DFT results

crystal; space group; theory; result
NaZn2ScO4; R3m, #160; a calculation of effective masses (r2SCAN on HSE06's structure, without spin-orbit coupling); "hole mass in the lightest direction 1.44 mₑ; holes' distance to the next band at their edge 0.00 eV; electrons' least distance to the next band, among the states near their edge 2.10 eV; holes' least distance to the next band, among the states near their edge 0.00 eV"
PbMg2SnO6; R3, #146; a calculation of effective masses (r2SCAN on HSE06's structure, without spin-orbit coupling); "hole mass in the lightest direction 2.60 mₑ; hole mass in the heaviest direction 4.02 mₑ; holes' distance to the next band at their edge 0.19 eV; electrons' least distance to the next band, among the states near their edge 3.42 eV; holes' least distance to the next band, among the states near their edge 0.00 eV"
InSeI; R3m, #160; a calculation of effective masses (r2SCAN on HSE06+D3's structure, without spin-orbit coupling); "hole mass in the lightest direction 0.86 mₑ; hole mass in the heaviest direction 4.51 mₑ; holes' distance to the next band at their edge 0.00 eV; electrons' least distance to the next band, among the states near their edge 3.92 eV; holes' least distance to the next band, among the states near their edge 0.00 eV"
Ca3PbS4; R-3m, #166; a calculation of effective masses (r2SCAN on HSE06's structure, without spin-orbit coupling); "hole mass in the lightest direction 0.429 mₑ; hole mass in the heaviest direction 0.93 mₑ; holes' distance to the next band at their edge 0.75 eV"
Na4Cd2As2O; I4/mmm; a calculation of effective masses (r2SCAN on HSE06's structure, without spin-orbit coupling); "hole mass in the lightest direction 0.35 mₑ; hole mass in the heaviest direction 10.33 mₑ; holes' distance to the next band at their edge 0.00 eV; electrons' least distance to the next band, among the states near their edge 0.76 eV; holes' least distance to the next band, among the states near their edge 0.00 eV; mean mass of the heavier carrier in r2SCAN 0.52 mₑ"
BaPbHf2O6; Imm2; a calculation of effective masses (r2SCAN on HSE06's structure, without spin-orbit coupling); "hole mass in the lightest direction 0.97 mₑ; hole mass in the heaviest direction 2.86 mₑ; holes' distance to the next band at their edge 0.66 eV; least vertical distance from the electrons' band to the next, near its edge, in r2SCAN 1.18 eV; holes' least distance to the next band, among the states near their edge 0.10 eV"
KBeSb; P4/nmm, #129; a calculation of effective masses (r2SCAN on HSE06's structure, without spin-orbit coupling); "hole mass in the lightest direction 0.22 mₑ; hole mass in the heaviest direction 23.12 mₑ; holes' distance to the next band at their edge 0.00 eV; electrons' least distance to the next band, among the states near their edge 1.11 eV; holes' least distance to the next band, among the states near their edge 0.00 eV; mean mass of the heavier carrier in r2SCAN 0.33 mₑ"
BaNbO2N; Ima2, #46; a calculation of effective masses (r2SCAN on HSE06's structure, without spin-orbit coupling); "hole mass in the lightest direction 0.15 mₑ; hole mass in the heaviest direction 3.86 mₑ; holes' distance to the next band at their edge 1.01 eV; electrons' least distance to the next band, among the states near their edge 0.24 eV; holes' least distance to the next band, among the states near their edge 0.92 eV; mean mass of the heavier carrier in r2SCAN 0.36 mₑ"